Calculated properties

[PET-MAD-S 1.6 (machine-learned potential)] In2Al2SbTe3 in Imm2: volume = 26.8 Å³/atom
[r²SCAN] AgLiCs2BrCl3 in Pmm2: volume = 31.6 Å³/atom
[r2SCAN+SOC] Cd2Hg2SSe3 in Pm, Te substituting for S, 1 in 4 (remark: doubtful: it includes the strain energy of another functional's geometry): substitution energy = 0.44 eV
[PBEsol] Tl3OAt in P6_3/mmc: bulk elastic modulus = 24 GPa
[PET-MAD-S 1.6 (machine-learned potential)] Ga3In4Sb7 in I-4m2, Al-for-Ga substitution (Al(Ga)) (site 2 of 2), 1/6 substitution: substitution energy = -0.04 eV
[B1WC] AuSr8P5 in I-4, O-for-P substitution (O(P)) (site 2 of 2), 1/10 substitution: calculated largest spacing between adjacent energy levels near the Fermi level = 0.868 eV, total spin moment per cell = 1 μB, maximum site-projected spin moment = 0.046 μB
[rev-vdW-DF2] Al3TeSe3 in Pm: mass per unit volume = 4.609 g/cc, average nearest-neighbor distance = 2.550 angstrom, a = 6.648 angstrom, unit-cell parameter b = 3.807 angstrom, c-axis length = 12.87 angstrom, lattice angle β of the conventional cell = 99.78 °
[MACE-MPA-0 (machine-learned potential)] Cs2AgBiBr6 (cesium silver bismuth bromide) in I4/mmm, Te-for-Br substitution (Te(Br)), 1/18 substitution: substitution energy = 2.16 eV
[BEEF-vdW] AgLaOSe in P4/nmm, Ca-for-Ag substitution (Ca(Ag)), 1/8 substitution: substitution energy = -1.34 eV
[PBEsol] In9Rh2 in P2_1/c, (001) face, film thickness 9.7 Å: density of states within about 0.2 eV of the Fermi energy = 0.465 states/eV per atom
[rVV10] RhTeBr in R3m: volume = 26.1 Å³/atom
[r2SCAN+rVV10] Ba2NiO4 in I4/mmm, neutral O vacancy (next to 1 Ni), 35-atom cell: density of states within about 0.4 eV of the Fermi energy = 0.476 states/eV per atom
[PBEsol] Pt7Ge in Fm-3m: density of states within about 0.4 eV of the Fermi energy = 0.948 states/eV per atom
[r²SCAN] ZrYN2 in P4/mmm: a = 3.344 angstrom, c-axis length = 4.717 angstrom
[HSE06] Rh2Ni in P-3m1, (10-10) surface, 4.6 Å film: density of states within about 0.2 eV of the Fermi energy = 0.486 states/eV per atom, spin polarisation in the vicinity of the Fermi level = -25.29 %, maximum site-projected spin moment = 1.235 μB
[PBEsol] SnCu3Pt4 in I4/mmm, (100) face, film thickness 6.0 Å: density of states within about 0.2 eV of the Fermi energy = 0.667 states/eV per atom
[PBEsol] Fe5O8, (110) film, about 10 Å thick: a = 4.678 angstrom, unit-cell parameter b = 5.731 angstrom, average nearest-neighbor distance = 1.855 angstrom, thickness t measured between outermost atomic centres = 8.557 angstrom
[HSE06] InCuHf2 in I4/mmm, (100) face, film thickness 4.4 Å: EA = 3.88 eV
[LDA] Pt2YBa in P4/mmm, (110) face, film thickness 10.1 Å: work function = 2.84 eV
[AM05] CuCrS2 (copper chromium disulfide) in R3m, (11-20) face, film thickness 5.2 Å (remark: doubtful: it includes the strain energy of another functional's geometry): surface energy per unit area = 0.77 J/m^2
[MS1] HfPd9Sn2 in P4/mmm, neutral Pd vacancy (site 1 of 4), 24-atom cell, from the pure elements (remark: doubtful: it includes the strain energy of another functional's geometry): defect formation enthalpy ΔH_f = 2.38 eV
[HSE06] Ga2Al4AsSb5 in P3m1, neutral Al vacancy (site 2 of 4), 36-atom cell, from the pure elements (remark: doubtful: it includes the strain energy of another functional's geometry): defect formation enthalpy ΔH_f = 3.18 eV
[PBEsol] AgRuSc4 in P4/mmm, Os-for-Ru substitution (Os(Ru)), 1/4 substitution: substitution energy = 0.26 eV
[LDA] AsSeCl in C2/m, sheet, 3 layers: E_vac − E_VBM = 6.13 eV
[r2SCAN+D3(BJ)] ZrS2Br2 in C2/m: ΔE_f = -1.54 eV atom⁻¹
[r²SCAN] Pd2RuSc3 in P4/mmm, (101) face, film thickness 9.2 Å: average nearest-neighbor distance = 2.703 angstrom, film thickness (nucleus to nucleus) = 8.073 angstrom, separation of the closest pair of atoms = 2.515 angstrom
[rVV10] SnB2O3F2 in P31m, freestanding sheet, number of layers: 1 (remark: doubtful): E_vac − E_VBM = 10.44 eV
[SOGGA] Ni6Co2Ti3Sc in Cm: density of states within about 0.4 eV of the Fermi energy = 1.157 states/eV per atom
[LDA] Ga8PtY2 in P4/mmm: density of states within about 0.4 eV of the Fermi energy = 0.342 states/eV per atom
[r2SCAN+SOC] NbZr4N5 in R-3m, neutral N vacancy (V(N)) (site 3 of 3), supercell size: 30 atoms: density of states within about 0.4 eV of the Fermi energy = 0.341 states/eV per atom
[HSE06] SnEuF7 in P2_1, (100) face, film thickness 11.8 Å: maximum site-projected spin moment = 5.922 μB
[r²SCAN] NiO2 (nickel dioxide), F-for-O substitution (F(O)) in a sheet, 1/24 substitution (remark: doubtful: differences from other cells or methods may come from unequal k-meshes, smearings or other settings): maximum site-projected spin moment = 0.344 μB